DFT results

At the HSE level, N replacing O in ferroelectric orthorhombic hafnium oxide (O sublattice position coordinated by 3 Hf atoms, mean separation 2.10 Å, total spin magnetization 1 μB (charge state +4), 0 μB (charge state +3)) (remark: it has rearranged away from the named sites; one charge is never the lowest (negative U)) shows a total mass-weighted distortion ΔQ (+4/+3) of 2.92 amu^½ Å and a maximum atomic displacement between charge states +4 and +3 of 0.18 Å.
At the HSE level, B replacing Si neighboring a Cu interstitial defect in alpha-quartz silica (space group P3$_{2}$21) (total magnetic moment 0 μB for q = 0 and 1 μB for q = -1) (remark: one charge is never the lowest (negative U)) shows a total mass-weighted distortion ΔQ (0/-1) of 5.17 amu^½ Å and a maximum atomic displacement between charge states 0 and -1 of 0.51 Å.